Calculated properties

Ag₃AsSe₃ (R3c) / HSE06 / computed least direct gap: 1.89 eV / computed band gap with spin-orbit coupling: 1.46 eV